Simulation summary

Within r2SCAN ΔSCF on r2SCAN+rVV10 geometries, a surface Ir atom (bonded to 9 Ir, and to 2 C of the adsorbate; 0.2 Å above the adsorbate-free surface's top heavy atom; one of 2 alike) beside the adsorbed product of the step RuCp2 → Ru(C5H5)* + C5H5* on clean Ir(111) surface (coverage 0.98 per nm²) (remark: its lab check passed, but had no case like this; the product may have lower forms) is found to have an Ir 4f7/2 BE (vs. E<sub>F</sub>, one-point calibration to experiment) of 60.65 eV, a ΔE<sub>B</sub>(Ir 4f7/2) relative to the substrate line of -0.15 eV, an initial-state contribution to the substrate-referenced iridium 4f7/2 binding-energy shift of -0.36 eV and a relaxation contribution to the Ir 4f7/2 chemical shift with respect to the substrate peak of 0.21 eV.